1. InGa7Se8 [P3m1, trigonal], [1-100], [0001] shear strain component = +2.4%: r2SCAN+rVV10 electron band mass 0.14 mₑ